Task: estimate the HSE06-D3(BJ)//r2SCAN+rVV10 result for the etch step (*O)2SiF2 + PF3(g) → (*O)SiF3 + *OPF2 (PF3 breaking the Si-O back bond; once the site has reacted with 1 HF) on SiO2 (amorphous, OH surface density 4.1/nm²) (reacting Si: initial d(Si-F) = 1.57, 1.58 Å, d(Si-O) = 1.60, 1.61 Å, 1.61 Å bond broken, 1.45 nm² supercell) (remark: one patch of a glass that a learned potential made; one site of one small amorphous model; the surface is metastable, as it has a lower form).
Answer: calculated gap of the thin slab with its surface states (before the step) 7.42 eV, highest occupied level of the slab (before the step, relative to vacuum) -8.96 eV, lowest unoccupied level of the slab (before the step, relative to vacuum) -1.54 eV, calculated gap of the thin slab with its surface states (at the transition state) 5.71 eV and calculated gap of the thin slab with its surface states (with the products adsorbed) 6.44 eV

Q: What does HSE06-D3(BJ)//r2SCAN+rVV10 give for the etch step (*Si)2(*SiF)SiF + HF(g) → (*Si)(*SiF)SiF2 + *SiH (HF breaking the Si-Si back bond; biaxially strained by +2%) on F-terminated Si(100)-(2×1) (one F per dimer atom) (simulation cell of 1.23 nm²) (remark: its k-points omit Γ, so the gap may be too wide)?
A: The calculated gap of the thin slab with its surface states (before the step) is 1.84 eV, the highest occupied level of the slab (before the step, relative to vacuum) is -7.25 eV, the lowest unoccupied level of the slab (before the step, relative to vacuum) is -5.41 eV, the calculated gap of the thin slab with its surface states (at the transition state) is 1.75 eV and the calculated gap of the thin slab with its surface states (with the products adsorbed) is 1.97 eV.